DFT results

crystal & symmetry & system & method & result \\
\hline
LaSrO2Br & I4mm & - & RS-DDH & theoretical band-gap energy 5.05 eV \\
Ca$_3$Ga$_2$O$_6$ & No. 139 & +2% strain applied along the [100] axis & DD-RSH-CAM & theoretical band-gap energy 4.78 eV \\
MoNi$_3$Si$_5$ & No. 156 & - & PET-OMat-S (machine-learned potential) & wavenumber of the lowest-lying optical phonon at the Brillouin zone centre (negative if imaginary) 75.32 cm-1 \\
IrCoNi$_2$Al$_4$ & No. 8 & - & PET-OMat-S (machine-learned potential) & polycrystalline shear wave velocity 2.823 km s⁻¹; θ$_D$ from the mean sound velocity 406.9 K \\
GaB$_3$N$_4$ & No. 44 & at 8 gigapascals & r2SCAN+D3(BJ) & theoretical E$_g$^dir 2.347 eV \\
BaAlBr$_6$ & No. 225 & - & MACE-MPA-0 (machine-learned potential) & atomic volume 47.7 Å3/atom \\
Ta2WMo5 & I4/mmm & - & PET-MAD-S 1.6 (machine-learned potential) & single-crystal elastic constant C44 89.53 GPa; ν$_{VRH}$ 0.280; longitudinal sound velocity v$_l$ (polycrystalline) 4.925 km s⁻¹; polycrystalline shear wave velocity 2.721 km s⁻¹; θ$_D$ from the mean sound velocity 356.3 K \\
RbCrS$_2$O$_8$ & No. 147 & - & TASK & theoretical band-gap energy 2.62 eV \\